- rupture of the Si–N linkage of Si(NHSiH3)F2–NHSiH3 (a molecular model of silicon nitride) on reaction with the F⁻ ion in water, associative attack at 1 molar etchant, with 3 more water molecules included explicitly: r2SCAN-D4/SMD//B3LYP-D4 (remark: this method missed its lab check; ωB97M-V's Si-N barriers are far below those from measured etch rates) Gibbs free energy barrier at 25 °C (largest rise from the reactants or any preceding minimum, including off-path minima) 60.4 kJ/mol, log10 k (Eyring, per bond, k in s⁻¹, 25 °C, 1 M etchant) 2.2
- aqueous cleavage of the Si-H bond of Si(SiH3)3-H (a cluster model of silicon) by acid hydrolysis with H3O⁺, 1 M etchant, +3 explicit H2O, direct reaction, no adduct formed: r2SCAN-D4/SMD//B3LYP-D4 (remark: this method missed its lab check; probably too high, as the hydronium must stay beside the bond) largest free energy barrier at 25 °C measured from the reactants or any preceding minimum 125.3 kJ/mol, log10 k (Eyring, per bond, k in s⁻¹, 25 °C, 1 M etchant) -9.2